First-principles data

With r²SCAN, we obtain for a dilute Nb dopant in ordered Hf₀.₅Zr₀.₅C [P4/mmm, No. 123] a solution energy of Nb of -1.61 eV, a heat of solution of niobium at its solubility limit of -0.14 eV and a ΔV per Nb atom of -4.2 Å³.

With r²SCAN, we obtain for a dilute Nb solute in Zr6Ga2C [P21/c] a solution energy of Nb of 0.29 eV, a heat of solution of niobium at its solubility limit of 0.29 eV and a ΔV per Nb atom of -5.2 Å³.

Calculations on a dilute Nb dopant in Co₆AlSi [P4/mmm, No. 123] with r²SCAN yield a solution energy of Nb of -0.25 eV, a heat of solution of niobium at its solubility limit of 0.88 eV and a ΔV per Nb atom of 8.9 Å³.

Calculations on a dilute Nb dopant in Zr₃Ru₄Ga [P4/mmm, No. 123] with r²SCAN yield a solution energy of Nb of -0.90 eV, a heat of solution of niobium at its solubility limit of 0.55 eV and a ΔV per Nb atom of -3.0 Å³.

Calculations on a dilute Nb solute in Hf3GaC2 [P63/mmc] with r²SCAN yield a solution energy of Nb of -0.69 eV, a heat of solution of niobium at its solubility limit of 0.00 eV and a ΔV per Nb atom of -3.1 Å³.

Calculations on a dilute Nb dopant in Sc₂Zr₃N₄ [P3̄m1, No. 164] with r²SCAN yield a solution energy of Nb of 0.40 eV, a heat of solution of niobium at its solubility limit of 0.40 eV and a ΔV per Nb atom of -4.5 Å³.

Calculations on a dilute Nb solute in Zr3AlC [Cmcm] with r²SCAN yield a solution energy of Nb of 0.32 eV, a heat of solution of niobium at its solubility limit of 0.32 eV and a ΔV per Nb atom of -5.4 Å³.

Calculations on a dilute Nb dopant in Co₇Pt [Fm3̄m, No. 225] with r²SCAN yield a solution energy of Nb of 0.06 eV, a heat of solution of niobium at its solubility limit of 1.55 eV and a ΔV per Nb atom of 5.9 Å³.

Calculations on a dilute Nb dopant in ζ-Fe2N-type W₂C with r²SCAN yield a solution energy of Nb of -1.13 eV, a heat of solution of niobium at its solubility limit of -0.14 eV and a ΔV per Nb atom of 1.9 Å³.

With r²SCAN, we obtain for a dilute Nb solute in Fe2Ir3 [R-3m] a solution energy of Nb of -1.19 eV, a heat of solution of niobium at its solubility limit of 1.44 eV and a ΔV per Nb atom of 4.0 Å³.

Calculations on a dilute Nb solute in Hf8C4N [R-3m] with r²SCAN yield a solution energy of Nb of 0.33 eV, a heat of solution of niobium at its solubility limit of 0.33 eV and a ΔV per Nb atom of -2.6 Å³.

Calculations on a dilute Nb solute in Zr8C3N4 [C2/m] with r²SCAN yield a solution energy of Nb of 0.56 eV, a heat of solution of niobium at its solubility limit of 0.56 eV and a ΔV per Nb atom of -3.7 Å³.

Calculations on a dilute Nb dopant in Ti₄MoC₅ [R3̄m, No. 166] with r²SCAN yield a solution energy of Nb of -1.94 eV, a heat of solution of niobium at its solubility limit of -0.35 eV and a ΔV per Nb atom of 2.2 Å³.

Calculations on a dilute Nb solute in Hf5BN4 [I4/m] with r²SCAN yield a solution energy of Nb of 0.68 eV, a heat of solution of niobium at its solubility limit of 1.00 eV and a ΔV per Nb atom of -2.3 Å³.